Simulation summary

DFT-LDA run on monoclinic ZnAl2GeN4 (space group Pm, monoclinic) finished: formation energy = -1.0 eV per atom
PET-OMAD-S (machine-learned potential) run on tetragonal CdPbAs2 (space group P-4m2, tetragonal) (remark: without LO-TO splitting) finished: highest zone-center phonon = 199 cm⁻¹
HSE06 hybrid DFT run on monoclinic AgInZrSe3 (space group P21/m, monoclinic) finished: calculated band gap = 1.0 eV
HSE06 hybrid DFT run on orthorhombic La6Tl3In (space group Pmm2, orthorhombic) (remark: doubtful) finished: density of states within about 0.2 eV of the Fermi level = 0.690 states/eV per atom
PET-OMAD-S (machine-learned potential) run on Zr3Pt4Sb4 (space group I-42m) finished: elastic constant C44 = 49.86 GPa, Poisson's ratio (Hill average) = 0.326, longitudinal speed of sound in a polycrystal = 4.098 km/s, transverse speed of sound in a polycrystal = 2.084 km/s, elastic Debye temperature = 245.3 K
OFR2 run on cubic VWTaRu (space group F-43m, cubic) finished: density of states within about 0.2 eV of the Fermi level = 0.760 states/eV per atom
rMS-RPBEl run on V2CuSi (space group P4/mmm) finished: volume = 13 Å³ per atom
r2SCAN meta-GGA run on triclinic CuInPbTe3Se (space group P1, triclinic) finished: lowest optical phonon at the zone centre (negative if imaginary) = 43.35 cm⁻¹